First-principles data

* TiCu2Ga (Fm-3m): PBEsol resistivity at 300 K 19.2 μΩ cm